Calculated properties

Q: What does DFT-HSE06 give for Mg₂SnS₄ (space group I4̄2m, tetragonal)?
A: The mean atomic volume is 25.5 A^3/atom.